Calculated properties

HSE06 predicts that an O atom (bonded to 1 H at 0.99 Å and 2 Al at 1.77 to 1.99 Å; bonded to the added H; 4.1 Å into the amorphous Al2O3 from the interface) at an O vacancy with added H (charge +3; 3.4 Å into the amorphous Al2O3 from the interface) in a stack of amorphous Al2O3 on an amorphous InGaZnO4 substrate (remark: one small model of the interface; includes a wider rearrangement of the stack; atoms move off their sites; the passivant doesn't stay bonded at the defect) has an intrinsic-atomic-orbital (IAO) charge of O (ground state) of -0.80 e.

RPBE//r2SCAN+rVV10 gives the reaction OH(surface) + HF(g) → F(surface) + H2O(g) on α-quartz SiO2(10-10) with 7.6 vicinal silanols per nm², after replacing 5.3 OH per nm² by F (simulation cell with a 1.31 nm² cross-section parallel to the surface) (remark: not checked against measurements) a mean reaction energy (from zero up to this coverage) of -0.27 eV and a mean reaction energy (from 2.3 per nm² up to this coverage) of -0.28 eV.

ωB97M-V/C-PCM//B3LYP-D4 predicts that the aqueous oxidation of the Si-Si bond of SiH(SiH3)2-SiH3 (a cluster model of silicon) by HO2⁻ (6 further explicit waters, etchant at 1 mol/L, multistep oxidation) (remark: this method missed its lab check; the change with temperature is unreliable) has a log10 of the Eyring rate per bond in s⁻¹ (80 °C, 1 mol/L of etchant) of 3.2.

PBEsol on HSE06 geometries gives a Rh-on-Si substitution in 4H-carborundum (4H, charge state 0, S = 1/2, hexagonal Si site, approximately Cs symmetry) a net spin on all the C atoms of 0.46 electrons, a net spin on all the Rh atoms of 0.34 electrons and a net spin on all the Si atoms of 0.20 electrons.